Computed values

Calculations on Ni₄ZnGaN₂ (space group P6̄m2, No. 187) with DFT (r2SCAN) yield a ρ_calc of 7.880 g/cm3, a mean distance to the closest neighbouring atom of 2.102 Å, an a of 2.797 Å, a unit cell dimension c of 12.37 Å and an avg. NN distance at the Ni site (3 neighbors) of 1.960 Å.
Calculations on Ga₄AlP₃As₂ (space group Imm2, No. 44) with PET-OMAD-S (machine-learned potential) yield a ΔHf of -0.39 eV per atom.
With DFT (PBEsol), we obtain for Pd₅Cu₂Sb (space group I4/mmm, No. 139) (remark: without LO-TO splitting) a highest phonon wavenumber at q = 0 (without LO–TO splitting) of 232 1/cm.
Calculations on BaCaHf₂O₆ (space group Fm3̄m, No. 225) with DFT (r2SCAN) yield an average electron effective mass of 0.51 m_e.
Calculations on In5AlP6 (space group Pm) with DFT (PBEsol) yield a volume of 24.5 Å^3/atom.
Calculations on thortveitite-type indium digermanate (space group C2/m, No. 12) (-1.2% biaxial strain in the (100) plane) with DFT (r2SCAN) yield a strain energy per atom of 2.494 meV/atom and an avg. in-plane stress (+ = tension) of -2.322 GPa.
Calculations on SnGe11Si2 (space group R3m) with PET-OMat-S (machine-learned potential) yield a volume of 24.2 Å^3/atom.
Calculations on Co₄PdCu (space group P6̄, No. 174) (on the lattice of Co4NiCu) with r²SCAN+SOC yield a net spin moment of 1.24 μB per atom.
Calculations on TiNbMo₃Al₃ (space group Pmm2, No. 25) with DFT (PBEsol) yield a volume of 15.4 Å^3/atom.
Calculations on NaHgPS₄ (space group I4̄, No. 82) with r²SCANh yield a calculated bandgap energy of 3.22 eV.
Experiment gives Cu2GeS3 (cubic, F-43m) a density of 4.45 g/cm³ (experimental, not X-ray). With DFT (PBEsol), we obtain for Cu2GeS3 (space group Imm2) an a of 3.757 Å, a cell parameter along the b axis of 11.06 Å, a unit cell dimension c of 5.231 Å, a ρ_calc of 4.519 g/cm3 and a mean distance to the closest neighbouring atom of 2.248 Å.
Calculations on BaZnO₂ (barium zinc oxide) (space group P3₁21, No. 152) (-1% uniaxial strain along [0001]) with DFT (PBEsol) yield a calculated direct band gap of 2.468 eV.